LaSrSbTe (P4/mmm), face: (0 0 1) by r2SCAN+rVV10 → {001} Wulff area fraction 34 %